1. monoclinic Zr₄Pt₂NiPd (space group #6), +1.6% biaxial strain in the (001) plane, other dimensions held: r2SCAN-L D(E) averaged from about 0.2 eV below to about 0.2 eV above E_F 0.800 states/eV per atom
2. monoclinic Y₄FeRuCo₂ (space group #6), +1.5% biaxial strain in the (010) plane: DFT (PBEsol) distance from Fe to its farthest first-shell neighbor 2.190 Å, relative change in the (010) interplanar spacing -1.376 %